First-principles data

compound	symmetry	case	functional	remark	result
Ni(PF3)4 adsorbed on hydroxylated α-Al2O3(0001), with 15.3 bridging OH per nm²	-	coverage 0.73 per nm², intact	r2SCAN+rVV10	-	Bader charge on the adsorbate (net, positive for electron loss) -0.04 e; vacuum level shift upon adsorption 0.22 eV
gas-phase dissociative ionization e⁻ + Ge(OH)(OtBu) → Ge(OtBu) + OH⁺ + 2 e⁻	-	-	ωB97M-V//ωB97X-D3(BJ)	not checked against measurements	thermochemical reaction threshold ΔE(0 K) 17.48 eV
gas-phase dissociation P(iPr)Cl2⁻ → PCl2⁻ + iPr	-	-	ωB97M-V//ωB97X-D3(BJ)	not checked against measurements	energy change on dissociation at 0 K 2.11 eV
dissociation of adsorbed SiHBr2 into SiHBr* and Br* on Si-terminated TaSi2(10-12)	-	-	RPBE//rev-vdW-DF2	not checked against measurements; the surface itself rearranges	reaction energy for separately adsorbed reactants and products -0.60 eV
gas-phase ion-pair formation e⁻ + SMe → H2CS⁺ + H⁻ + e⁻	-	parent molecule: methanethiyl radical	r2SCAN-D4//ωB97X-D3(BJ)	not checked against measurements	thermochemical reaction threshold ΔE(0 K) 10.80 eV
cyclo[C(CH2CH3)(SiH3)CHCHCHCH] adsorbed on Ru/Si-terminated CsCl-type RuSi(110)	-	-	r2SCAN+rVV10//rev-vdW-DF2	the same calculation in rev-vdW-DF2 missed its lab check on binding energies	free energy of adsorption with harmonic vibrational contributions at 200 °C and 10 Pa -1.21 eV; free energy of adsorption with harmonic vibrational contributions at 300 °C and 10 Pa -0.88 eV; free energy of adsorption with harmonic vibrational contributions at 400 °C and 10 Pa -0.56 eV
gaseous BCl2(NCO)	-	name: dichloro(isocyanato)borane	binary-encounter-Bethe (BEB) theory on Hartree-Fock orbitals with an ωB97M-V threshold	not checked against measurements	electron-impact total ionization cross section (TICS) at 100 eV 10.9 Å²; electron-impact total ionization cross section (TICS) at 200 eV 8.89 Å²; electron-impact total ionization cross section (TICS) at 500 eV 5.32 Å²; electron-impact total ionization cross section (TICS) at 1000 eV 3.25 Å²
tetragonal TiAl (titanium aluminide)	P4/mmm	freestanding 0.45-nm-diameter nanowire oriented along the [100] direction, indices of the four-atom cell, 4 atoms per repeat, as Al2Ti2, 300 K, current along the wire	PBEsol on rescaled r2SCAN geometries	not checked against measurements	G_ball 2.00 G₀; conductance per unit cross-section in the ballistic limit 0.970 ×10¹⁵ S/m²; ballistic conductance per unit area relative to bulk 1.08; (σ/τ)/(σ/τ)_bulk at equal constant τ 1.11; relative contribution of the majority spin channel to the total ballistic conductance 0.0 %
InGaZnO4 in the amorphous state	-	O atom (bonded to 1 In, 1 Ga and 2 Zn; to 1 In, 1 Ga and 1 Zn without the defect; 3.53 Å from the defect) at an O vacancy (charge 0; the missing O was bonded to 2 In and 1 Ga; nearest metals In at 1.9 Å, In at 1.9 Å, Ga at 3.0 Å, In at 3.1 Å and Ga at 3.5 Å)	HSE06 on r2SCAN geometries	such values missed their lab check; a learned potential made the glass	C_Q(¹⁷O) 3.68 MHz
rock-salt LuS	Fm-3m	-	PBEsol + Boltzmann transport with electron-phonon scattering	the same calculation in r2SCAN missed its lab check on Hall coefficients for a constant mean free path	low-field ordinary Hall constant at 295 K (positive if hole-like) -1.98 ×10⁻¹⁰ m³/C; phonon-limited Hall mobility μ_H at 295 K 10 cm² V⁻¹ s⁻¹
the gas-phase reaction H2O + Si(OCH3)(OSiH3)3 → CH3OH + Si(OH)(OSiH3)3	-	second reactant: a molecular model of a methoxy group; surface modeled: silica	ωB97X-D3(BJ)	-	Δ‡S at 298 K and 1 bar (singlet PES, referenced to separated reactants) -197.4 J/(mol K); zero-point vibrational energy contribution to the enthalpy of activation from separated reactants along the singlet path 6.3 kJ mol⁻¹
HfZrO4	Pc	W on Hf's site next to interstitial O, polar orthorhombic phase, Hf and Zr in alternate (001) planes, charge +2, on the O site with 2 Zr at 2.04 to 2.16 Å and 1 Hf at 2.13 Å	DFT (r2SCAN)	-	q_Bader(Zr) for one atom 2.7 Å from the defect center 2.67 e; q_Bader(Zr) for one atom 2.9 Å from the defect center 2.67 e; q_Bader(O) for one atom 3.1 Å from the defect center -1.22 e; q_Bader(O) for one atom 3.2 Å from the defect center -1.31 e; Bader charge of one O atom 3.3 Å from the defect center (lower value of the 2 types at that distance) -1.34 e; q_Bader(O) for one atom 3.3 Å from the defect center (higher of 2 distinct values at this distance) -1.27 e
AlOF (amorphous)	-	reaction Al* + F* + HCl(g) → AlCl* + HF(g) at a top Al atom (originally bonded to 4 F and 2 O), in a rebuilt form of the surface, 1.39 nm² cell	HSE06-D3(BJ)//r2SCAN+rVV10	not checked against measurements; one site of one small amorphous model	energy of reaction for ligand uptake 0.11 eV
acac(ads) + CH3CH2OH(ads) → Hacac(ads) + CH3CH2O(ads) on Ir(111)	-	Hacac: acetylacetone (enol), acac: acetylacetonate	rev-vdW-DF2	not checked against measurements	reaction energy for separately adsorbed reactants and products 0.21 eV
tetragonal WSi2 (tungsten disilicide)	I4/mmm	decohesion between adjacent (110) planes, C11b structure	DFT (r2SCAN)	this method missed its lab check; leaves out plastic flow and lattice trapping	minimum Griffith mode-I fracture toughness over crack-front directions 1.50 MPa m^0.5; ideally brittle (Griffith) mode I toughness, maximised over crack front orientation 1.57 MPa m^0.5
SiO2 (amorphous, surface OH: 4.1 nm⁻²)	-	band of the rock of CH3 bonded to Si (the highest in wavenumber of 3 such; 2 modes per cell) at the reacting site after the step O-H* + O-SiMe2(NMe2)* → (O)2SiMe2* + HNMe2 (earlier: SiMe2(NMe2)2 binds at O-H and loses NMe2 as HNMe2), 1.5 nm² cell	rev-vdW-DF2	such values missed their lab check in r2SCAN+rVV10; one small patch, and a learned potential made the glass; the product may have lower forms	intensity-weighted centroid of the harmonic frequencies 850 cm⁻¹
Ge (germanium)	-	B interstitial, charge +1, no free-carrier scattering	r2SCAN + T-matrix and Boltzmann transport	this method missed its lab check on dopants that give free carriers	defect concentration at which κ_latt(300 K) is 10% below its defect-free value 1.5e+19 per cm³; defect concentration at which κ_latt(300 K) is 50% below its defect-free value 4.5e+20 per cm³
gaseous SeOCl2	-	name: dichlorooxoselenium	ωB97X-D3(BJ)	-	ZPVE 0.158 eV
a-In–Ga–Zn–O with cation ratio In:Ga:Zn = 3:2:1	-	O atom (bonded to 1 In and 2 Ga; 3.19 Å from the defect) at an O vacancy (charge +2; the missing O was bonded to 2 In and 1 Ga; nearest metals In at 2.0 Å, In at 2.4 Å, Ga at 2.6 Å, Ga at 3.0 Å and Ga at 3.4 Å)	DFT (r2SCAN)	such values missed their lab check; a learned potential made the glass	C_Q(¹⁷O) 5.62 MHz; asymmetry parameter η of the electric field gradient tensor 0.36
C2H6_ad → 2 CH3_ad on Rh(111)	-	-	harmonic transition-state theory on rev-vdW-DF2	this method missed its lab check on barriers	log₁₀ of the forward rate constant k_f (s⁻¹) at 200 °C -7.9; log₁₀ of the forward rate constant k_f (s⁻¹) at 300 °C -4.6; log₁₀ of the forward rate constant k_f (s⁻¹) at 400 °C -2.2; log10(k_rev/s⁻¹) at 300 °C, per site at unit coverages -2.5; log10 of the reactive uptake coefficient per gas-surface collision at T = 300 °C -16.2
surface step CH2CHC(O)CHCHCHC* + O* → CH2CHC(O)CHCCHC* + OH* on the (111) face of nickel	-	-	rev-vdW-DF2	this method missed its lab check; close to its periodic image, so may depend on the cell's size	transition-state energy relative to the separately adsorbed reactants 1.48 eV
dissociation of adsorbed MoNCl2 into adsorbed MoNCl and Cl on Mo/N-terminated β-Mo2N(001)	-	-	optB88-vdW//rev-vdW-DF2	this method puts whole depositions too far uphill	reaction energy for separately adsorbed reactants and products -0.21 eV
amorphous HfO2 with 6.7 OH per 100 Å² of surface	-	reaction O-H* + HfCp2Cl2 → O-Hf(C5H5)Cl2* + CpH (HfCp2Cl2 = dichlorobis(cyclopentadienyl)hafnium) at a full inhibitor layer of (dimethylamino)trimethylsilane (bound by SiMe3(NMe2) + H* → SiC3H9* + C2H7N; 2.5 per nm²), 1.19 nm² cell, gas at 10 Pa	transition-state theory on rev-vdW-DF2//r2SCAN+rVV10	not checked against measurements; from a constrained structure, not a true saddle; one patch of a glass that a learned potential made; other bonds change too; with estimated vibrations	base-10 logarithm of the per-site net rate in s⁻¹ at 150 °C, assuming no competing reactions -29.4; base-10 logarithm of the per-site net rate in s⁻¹ at 250 °C, assuming no competing reactions -24.2; base-10 logarithm of the per-site net rate in s⁻¹ at 350 °C, assuming no competing reactions -20.7
reaction Mo(CH3NCH2)(N(CH3)2)3* → Mo(N(CH3)2)3* + CH3NCH2* on Mo(110)	-	-	harmonic transition-state theory on rev-vdW-DF2	this method missed its lab check on barriers	log₁₀ of the forward rate constant k_f (s⁻¹) at 200 °C 8.8; log₁₀ of the forward rate constant k_f (s⁻¹) at 300 °C 9.7; log₁₀ of the forward rate constant k_f (s⁻¹) at 400 °C 10.3; log10(k_rev/s⁻¹) at 300 °C, per site at unit coverages -1.0